HISS gives Au substituting for Zr (Au_Zr) in monoclinic ZrO₂ (net spin 1 μB at charge +2 and 0 μB at charge +1, in a metastable form at charge +1) (remark: such values missed their lab check) a FWHM at 0 K of the luminescence from electron capture by a centre of charge +2 of 0.59 eV. HSE06 at r²SCAN's lattice gives Y substituting for Zr adjacent to an interstitial H atom (Y_Zr–Hᵢ) in zircon-type ZrSiO₄ (charge 0, C1 symmetry, local vibrational mode: the highest of 4, mainly a stretch of O-H) (remark: the structure may be metastable in r2SCAN; rough, as the stretch pulls hard on its neighbours) a ν_harm of 3320 1/cm. r²SCAN molecular dynamics predicts that the recoil ejection of O from the surface of bare bixbyite In2O3(111) (kick 25° from the outward normal at a random open azimuth to the O atom, which has 3 O-In bonds to the surface and is outermost, 1.78 nm² cell at 0 K) (remark: not checked against measurements; not converged with the k-mesh) has an E_th for recoil ejection of 6.83 eV and a recoil-threshold to frozen-atom-removal energy ratio of 1.14. PBE0-D3(BJ)//ωB97X-D3(BJ) predicts that the gas-phase oxygen transfer Ir(acac)(cod) + N2O → IrO(acac)(cod) + N2 (acac: acetylacetonate, cod: 1,5-cyclooctadiene) (remark: the same calculation in ωB97M-V missed its lab check on activation energies; spin-contaminated; strong spin-orbit coupling is left out; a far lower saddle may exist) has an activation enthalpy ΔH‡ at 298 K for the singlet pathway from isolated reactants of 156.5 kJ/mol.